free film of layered hexagonal (P63/mmc) GaN, bare, simple bulk/surface-energy estimate with no other terms | LDA on r2SCAN+rVV10 geometries (remark: the same calculation in r2SCAN+rVV10 missed its lab check; rough under about 2 nm) | thickness below which it is more stable than the wurtzite (P63mc) phase (at that phase's density): 0.81 nm